{"formula": "C", "sg": "Fd-3m", "case": "Mo on C's site, charge -1, spin 1/2, about D2d symmetry, nucleus: C with 4 C at 1.52 to 1.54 Å, 5.06 Å from the atom with the most spin, mean of 4 alike", "xc": "hybrid DFT (HSE06)", "¹³C isotropic hyperfine parameter a_iso [MHz]": 2.69, "dipolar part of the ¹³C hyperfine interaction, (A∥ − A_iso)/2 [MHz]": 0.15, "integrated spin magnetization in the atom's Voronoi volume [electrons]": 0.001}
{"formula": "4H-CSi", "sg": "P63mc", "case": "beryllium–boron defect pair (Be_{Si}–B_{C}), 4H polytype, charge 0, spin 1/2, on the hexagonal site of Si and the quasi-cubic site of C, about Cs symmetry, nucleus: C with 1 Be at 1.82 Å and 3 Si at 1.86 to 1.88 Å, 3.19 Å from the atom with the most spin, mean of 2 alike", "xc": "r2SCAN on HSE06 geometries", "remark": "this charge is never the stable one; probably depends on the cell's size; in a test radical the isotropic part was over 25% off the all-electron value", "¹³C isotropic hyperfine parameter a_iso [MHz]": 12.0, "dipolar part of the ¹³C hyperfine interaction, (A∥ − A_iso)/2 [MHz]": 7.13}